With r²SCAN+rVV10, we obtain for lithium yttrium magnesium arsenide (LiY3MgAs4) in P2/m, monoclinic an E_f of -1.49 eV atom⁻¹. With DFT (r2SCAN), we obtain for Ta7B8S8 in P3m1 an E_f of -0.84 eV atom⁻¹. Calculations on Ge31Si in I-43m, cubic with DFT (r2SCAN) yield an E_f of 0.00 eV atom⁻¹. With DFT (r2SCAN), we obtain for delafossite copper scandium oxide in R-3m, rhombohedral an E_f of -2.59 eV atom⁻¹. Calculations on intermetallic RuAl4 in Cmmm, orthorhombic with DFT (r2SCAN) yield an E_f of -0.34 eV atom⁻¹. Calculations on scandium beryllium boride (Sc4BeB6) in Cmmm, orthorhombic with DFT (r2SCAN) yield an E_f of -0.70 eV atom⁻¹. Calculations on strontium beryllium aluminum silicide (Sr4Be6AlSi) in P-6m2, hexagonal with r²SCAN+rVV10 yield an E_f of 0.18 eV atom⁻¹. Calculations on intermetallic Ti5In3 in P63/mcm, hexagonal with DFT (r2SCAN) yield an E_f of -0.14 eV atom⁻¹. Calculations on Mg2TiTaO6 in P1 with r²SCAN+U yield an E_f of -3.15 eV atom⁻¹. With rev-vdW-DF2, we obtain for SrPb2BiAuS5 in Cm, monoclinic an E_f of -0.77 eV atom⁻¹. Calculations on AuAs2Te2 in R-3m, rhombohedral with r²SCAN+rVV10 yield an E_f of 0.03 eV atom⁻¹. Calculations on Li3Mg2In3 in P-4m2 with DFT (r2SCAN) yield an E_f of -0.26 eV atom⁻¹.